DFT results

With RPBE, we obtain for Zn substituted on the Al site at the (211) twin boundary in CuAl2 (θ phase) (number of solute atoms per unit GB area = 1.36 nm⁻²) (remark: not checked against measurements; may include another fault beside the boundary) a ΔE_seg, most stable site, referenced to the like site in bulk CuAl2 (negative for binding) of -0.19 eV.